{"formula": "Ga2In3Sn3", "sg": "Immm, #71", "xc": "DFT-r2SCAN", "colour CIELAB (L*)": 95, "colour CIELAB (a*)": 0.00, "colour CIELAB (b*)": -1, "colour CIELAB (C*)": 1}
{"formula": "Al9Mg2Y", "sg": "R-3m, #166", "xc": "DFT-r2SCAN", "elastic constant (C11) [GPa]": 121, "elastic constant (C12) [GPa]": 57.1, "elastic constant (C13) [GPa]": 47.0, "elastic constant (C33) [GPa]": 134, "elastic constant (C44) [GPa]": 30.9, "elastic constant (C14) [GPa]": 0.2}
{"formula": "MgRhAl11", "sg": "C2/m", "xc": "DFT-r2SCAN", "colour CIELAB (L*)": 91, "colour CIELAB (a*)": 0.00, "colour CIELAB (b*)": 0.00, "colour CIELAB (C*)": 0.00}
{"formula": "C11H9BrO4", "sg": "P21, #4", "xc": "r2SCAN+rVV10", "distance to the next valence band [eV]": 0.00}